Simulation summary

When the surface reaction CH2C(O)CHC(CH)O_ads → CHC(O)CHC(CH)O_ads + H_ads on single-crystal Ir(100) is calculated with harmonic transition-state theory on RPBE//rev-vdW-DF2, the log10(k1/s⁻¹), forward step, T = 200 °C is 8.6, the log10(k1/s⁻¹), forward step, T = 300 °C is 9.4, the log10(k1/s⁻¹), forward step, T = 400 °C is 9.9 and the common logarithm of the rate constant of the back reaction in s⁻¹ per site, at 300 °C and unit coverages is 6.8.
We ran harmonic transition-state theory on optB88-vdW//rev-vdW-DF2 on CH3CH2OH(ads) → CH3CHOH(ads) + H(ads) on Ru(0001) at a CO precoverage of 9.8 nm⁻² (1.02 nm² cell) (remark: the same calculation in rev-vdW-DF2 missed its lab check on clean surfaces' barriers; the barrier may be too high, as the path starts above the reactants' lowest state) and found that its log10(k1/s⁻¹), forward step, T = 200 °C is -1.6, its log10(k1/s⁻¹), forward step, T = 300 °C is 0.9 and its log10(k1/s⁻¹), forward step, T = 400 °C is 2.6.